Simulation summary

B_{C} in hexagonal ZrTiCSe in P6_3mc (1/8 substitution) was studied in TM (remark: doubtful: it includes the strain energy of another functional's geometry), where its substitution energy equals 0.64 eV.
Within r2SCAN, Sn_{Ta} in tetragonal TaW2Mo3 in P4/mmm (1/4 substitution) is found to have a substitution energy of 1.27 eV.
Within r2SCAN+D4, Au_{Hg} in trigonal Mg3Cd2HgS6 in P3m1 (1/4 substitution) is found to have a substitution energy of 1.36 eV.
Within LDA, Pb_{Sn} (next to 4 Si) in orthorhombic ordered Sn0.375Ge0.375Si0.25 in Pmm2 (1/12 substitution) (remark: doubtful: it includes the strain energy of another functional's geometry) is found to have a substitution energy of 0.61 eV.
Within r2SCAN, Al substituting for Ni in WCoNi2 in I4/mmm (1 in 18) is found to have a substitution energy of -0.39 eV.
Within r2SCAN, P_{B} in tetragonal Co2B (dicobalt boride) in I4/mcm (1/8 substitution) is found to have a substitution energy of 0.32 eV.
Within PBEsol, Pd_{Si} (site 1 of 2) in keatite (silicon dioxide) (1/12 substitution) is found to have a substitution energy of 10.43 eV.
Within PBEsol, Nb_{Mo} (next to 4 Mo, 2 Ta and 2 W) in orthorhombic ordered TaW1.5Mo1.5 in Pmm2 (1/12 substitution) is found to have a substitution energy of -0.09 eV.
Within PBEsol, Cd substituting for Zn (next to 4 Te) in HgZnSeTe in P-4m2 (1 in 8) is found to have a substitution energy of 0.13 eV.
Ge_{B} in rhombohedral Sr3B2O6 in R-3c (1/8 substitution) was studied in PET-OMat-S (machine-learned potential), where its substitution energy equals 4.02 eV.
Within PBEsol, Al substituting for Si (site 3 of 6) in GeSi3C in R3m (1 in 18) (remark: doubtful: it relaxed to a cell whose proportions differ from the given one's by over 8%) is found to have a substitution energy of 1.11 eV.
Within r2SCAN, Rb_{Cs} in monoclinic CsTlIn2I4 in P2/m (1/4 substitution) is found to have a substitution energy of 0.00 eV.
Cl_{N} (next to 2 Hf and 4 Sc) in rhombohedral Sc5Hf3N8 in R-3m (1/16 substitution) was studied in r2SCAN (remark: doubtful), where its substitution energy equals 4.06 eV.
Co_{Rh} (site 2 of 3) in tetragonal Ca2RuRh3Si4 in P-4m2 (1/12 substitution) was studied in HSE06, where its substitution energy equals 1.95 eV.
Within MACE-MPA-0 (machine-learned potential), O_{S} (site 2 of 3) in monoclinic Sc6SeS5 in C2/m (1/20 substitution) is found to have a substitution energy of -1.20 eV.
Within r2SCAN+rVV10, Pb_{Co} in orthorhombic CuCoGaO4 in Imma (1/4 substitution) (remark: not the ground state) is found to have a substitution energy of 0.97 eV.
Mo_{Sb} in tetradymite-type Sb2SeTe2 (1/14 substitution) was studied in r2SCAN+rVV10, where its substitution energy equals 0.15 eV.
Within r2SCAN+rVV10, Na_{Pb} (site 1 of 4) in trigonal ordered Pb2SnSe2.5Te0.5 in P3m1 (1/12 substitution) (remark: doubtful: it includes the strain energy of another functional's geometry) is found to have a substitution energy of -0.81 eV.
Within SCAN+rVV10, Au substituting for Zr in reidite (ZrSiO4) in I41/a (1 in 8) (remark: doubtful: it includes the strain energy of another functional's geometry) is found to have a substitution energy of 14.46 eV.
Br_{Se} (site 4 of 5) in triclinic ordered Hf0.5Zr0.5S0.75Se1.25 in P1 (1/10 substitution) was studied in HSE06+D3(BJ), where its substitution energy equals -0.16 eV.
Within HSE06, Ga_{In} in hexagonal GdInO3 (gadolinium indate) in P6_3cm (1/6 substitution) is found to have a substitution energy of -0.73 eV.
Within r2SCAN, Mo_{Co} in Heusler Co2MnGa (1/16 substitution) (remark: doubtful) is found to have a substitution energy of 1.24 eV.
Si_{Ga} (site 1 of 6) in monoclinic Ga2NP in Cm (1/12 substitution) was studied in LDA (remark: doubtful: it includes the strain energy of another functional's geometry), where its substitution energy equals 0.33 eV.
Sb_{Te} (next to 2 Ga and 1 In) in monoclinic In4Ga2Te3Se3 in Cm (1/9 substitution) was studied in optB88-vdW (remark: doubtful: it includes the strain energy of another functional's geometry), where its substitution energy equals 1.31 eV.
Sb substituting for Sn in PbSnO3 in R-3 (1 in 8) was studied in LDA (remark: doubtful: it includes the strain energy of another functional's geometry), where its substitution energy equals 2.30 eV.
Zn_{Zr} in Ruddlesden-Popper Ba2ZrO4 in I4/mmm (1/5 substitution) was studied in PET-OMat-S+D3(BJ) (machine-learned potential), where its substitution energy equals 9.40 eV.
C_{Se} in rock-salt scandium monoselenide (1/16 substitution) was studied in PBEsol, where its substitution energy equals 1.36 eV.
Pb_{As} (next to 3 Hf and 3 Ta) in trigonal HfTa3C2As2 in P3m1 (1/8 substitution) was studied in r2SCAN, where its substitution energy equals 2.82 eV.
Ca substituting for Y (5-fold site) in Y5Ir3 in Cc (1 in 20) was studied in HSE06, where its substitution energy equals 0.68 eV.
As_{Pb} in B1 lead sulphide (1/16 substitution) was studied in HSE06 (remark: doubtful: it includes the strain energy of another functional's geometry), where its substitution energy equals 2.06 eV.
Within optB88-vdW, Ir substituting for Pt (next to 3 Pt and 3 Te) in mitrofanovite Pt3Te4 in R-3m (1 in 12) (remark: doubtful: it includes the strain energy of another functional's geometry) is found to have a substitution energy of 0.97 eV.
Within PBEsol, As_{Se} (site 2 of 2) in monoclinic ordered MgSe0.5Te0.5 in Cm (1/12 substitution) is found to have a substitution energy of 2.77 eV.